Formula  Symmetry  Method  Wavelength (dip in reflectance) [nm]  Reflectance (dip in reflectance) [%]
ScZrRu  C2/m  r2SCAN meta-GGA  490  50
cubic YPdAuSn  F-43m  r2SCAN meta-GGA  400  32
tetragonal Ba2RhZnN  P4/mmm  r²SCAN+rVV10  700  45
cubic Y2NiIr  Fm-3m  r2SCAN meta-GGA  420  35
CuZnSe2  Pmn21  r2SCAN meta-GGA  550  4
SrNiIn  Pnma  r2SCAN meta-GGA  410  44
Mg2Ni2Zn  Immm  r2SCAN meta-GGA  440  48
orthorhombic Ac4IrBr5  Immm  r²SCAN+rVV10  530  17
tetragonal lanthanum diselenide (LaSe2)  P4/nmm  r²SCAN+rVV10  520  15
BaNiPdSn2  I-4m2  r2SCAN meta-GGA  650  40
tetragonal Ru3AlSi2  P4/mmm  r2SCAN meta-GGA  720  20
Y4Bi3As  Cmmm  r²SCAN+rVV10  500  36